Calculated properties

formula & symmetry & case & method & surface energy [J/m2] \\
\hline
(100) MnFe₅ surface & No. 10 & 4.8 Å film & GGA-PBEsol & 3.07 \\